Computed values

Cs4Ca2Te3S (Cm), +4.5% shear strain between [001] and [010]; DFT-HSE06; computed lowest direct band-gap energy E_dir: 3.246 eV
VPd₂ (Cmcm, #63); DFT (LDA); D(E) averaged from about 0.2 eV below to about 0.2 eV above E_F: 1.037 states/eV per atom; electron spin polarization in an energy window around E_F: -10.47 %; maximum local spin moment: 0.286 Bohr magnetons
BaAuZnGa₂ (I4̄m2, #119); PET-MAD-S 1.6 (machine-learned potential); compression modulus: 57 GPa
VAu (P4/nmm, #129), external pressure of 16 GPa; HSE12s (remark: doubtful); wavenumber of the lowest-lying optical phonon at the Brillouin zone centre (negative if imaginary): 99.36 cm-1
MgVGe (P4/nmm, #129); r2SCAN+D3(BJ)-ATM; V/N: 16.4 Å^3/atom
Li₂ScBS₄ (I4̄, #82); rSCAN (remark: doubtful: it includes the strain energy of another functional's geometry); formation energy per atom: -1.32 eV/atom
BaSrBi₂O₂Te₃ (Cm, #8); DFT-PBEsol; electron effective mass m*: 0.41 m0
In₂Se₅S (P1, #1), uniaxial ε_[001] = +2%, ε_⊥ = 0; r2SCAN+D3(BJ); E_strained − E_unstrained: 1.437 meV per atom; σ (uniaxial, tension positive): 0.788 GPa